First-principles data

We ran transition-state theory on rev-vdW-DF2//r2SCAN+rVV10 on tetrakis(dimethylamido)hafnium adsorbed on a full inhibitor layer of (dimethylamino)trimethylsilane (bound by SiMe3(NMe2) → SiC3H9* + C2H6N*; 1.2 per nm²), less one molecule per cell, on O-precovered W(110) (θ = 0.5 ML, threefold hollows, 2×1 structure) (supercell area of 1.70 nm²) (remark: not checked against measurements; with estimated vibrations) and found that its Arrhenius activation energy of molecular desorption (250 °C) is 2.20 eV, its log10 of the rate constant of molecular desorption in s⁻¹ (150 °C) is -2.1, its log10 of the rate constant of molecular desorption in s⁻¹ (250 °C) is 2.9 and its log10 of the rate constant of molecular desorption in s⁻¹ (350 °C) is 6.3.
We ran ωB97M-V//r2SCAN+rVV10 on the reaction C10H23Si* + H2 → C10H24Si + H* at a full inhibitor layer of (dimethylamino)dimethyl(octyl)silane (bound by SiMe2(nOct)(NMe2) + H* → SiC10H23* + C2H7N; 0.7 per nm²) on methylated amorphous SiO2 (a model of SiOCH), with 2.8 Si-CH3 and 1.4 OH per nm² (1.45 nm² cell) (remark: r2SCAN+rVV10 missed its lab check on layers' densities and losses; crowded by its periodic images; one patch of a glass that a learned potential made; the slab may have a lower form) and found that its activation barrier (from the adsorbed state) is 2.78 eV and its transition-state energy (relative to the separated reactants) is 2.68 eV.
When the reaction Ni(dmap)2 → C10H23N2NiO2* + H* (by C-H scission; Ni(dmap)2 = bis(1-dimethylamino-2-propoxo)nickel) on Ru (0001), bare (in-plane cell area 1.57 nm², pressure of the gas 10 Pa) is calculated with transition-state theory on optB88-vdW//r2SCAN+rVV10 (remark: r2SCAN+rVV10 missed its lab check on sticking probabilities; its electronic state is in doubt; the adsorbed molecule has a nearly broken bond; with estimated vibrations), the log10 of the net rate per site in s⁻¹, ignoring competing reactions (150 °C) is 4.2, the log10 of the net rate per site in s⁻¹, ignoring competing reactions (250 °C) is 4.2, the log10 of the net rate per site in s⁻¹, ignoring competing reactions (350 °C) is 4.1 and the log10 of the net rate per site in s⁻¹, ignoring competing reactions (450 °C) is 4.1.
We ran transition-state theory on rev-vdW-DF2//r2SCAN+rVV10 on the reaction [C4H9S]* + HfCpCl3 → Cl* + [C4H9S]Hf(C5H5)Cl2 (HfCpCl3 = trichloro(cyclopentadienyl)hafnium) at a full inhibitor layer of butanethiol (bound by BuSH + OH* → C4H9S* + H2O; 3.3 per nm²) on amorphous HfO2 with 6.7 OH/nm² (in-plane cell area 1.19 nm², pressure of the gas 10 Pa) (remark: not checked against measurements; from a constrained structure, not a true saddle; one patch of a glass that a learned potential made; the constraint may raise the top; the products lie above the transition state; with estimated vibrations) and found that its Arrhenius activation energy of the reaction from the adsorbed state (250 °C) is 1.18 eV, its log10 of the rate constant of the reaction from the adsorbed state in s⁻¹ (250 °C) is 1.8 and its log10 of the reaction probability per collision (250 °C) is -6.0.
When H2 adsorbed on amorphous Si3N4 with 4.3 NH2 and 4.3 NH per nm², carrying the product of N-H* + Ru(dmpd)2 → N-Ru(dmpd)* + Hdmpd (in-plane cell area 1.16 nm², pressure of the gas 10 Pa) is calculated with transition-state theory on rev-vdW-DF2//r2SCAN+rVV10 (remark: not checked against measurements; one patch of a glass that a learned potential made; the precursor's own reaction is doubtful; the slab has a lower form), the log10 of the equilibrium fractional coverage by the intact molecule, ignoring reactions (250 °C) is -10.5.
We ran transition-state theory on optB88-vdW//r2SCAN+rVV10 on bis(acetylacetonato)dicarbonylruthenium adsorbed on bare TiN(100) surface (supercell area of 1.78 nm²) (remark: not checked against measurements; the adsorbed molecule has a nearly broken bond) and found that its Arrhenius activation energy of molecular desorption (250 °C) is 3.40 eV, its log10 of the rate constant of molecular desorption in s⁻¹ (150 °C) is -20.7, its log10 of the rate constant of molecular desorption in s⁻¹ (250 °C) is -12.9, its log10 of the rate constant of molecular desorption in s⁻¹ (350 °C) is -7.7 and its log10 of the rate constant of molecular desorption in s⁻¹ (450 °C) is -3.9.
When HfCl4 adsorbed on a full inhibitor layer of benzoic acid (bound by PhCOOH → C7H5O2* + ½ H2; 5.4 per nm²), less one molecule per cell, on Cu (111), bare (supercell area of 1.48 nm²) is calculated with optB88-vdW//r2SCAN+rVV10 (remark: not checked against measurements), the molecular adsorption energy (negative if bound) is -0.47 eV.
We ran rev-vdW-DF2//r2SCAN+rVV10 on the reaction GeCl4 → GeCl3* + Cl* (with one of the surface's OH pulled off it and onto the Ge, so that the unit has no bond to the surface) on amorphous Al2O3 with 7.2 OH/nm² (supercell area of 1.11 nm²) (remark: r2SCAN+rVV10 missed its lab check on barriers; a lower path may exist; one patch of a glass that a learned potential made; the saddle may be that of another motion; the slab has a lower form) and found that its transition-state energy (relative to the separated reactants) is 0.12 eV.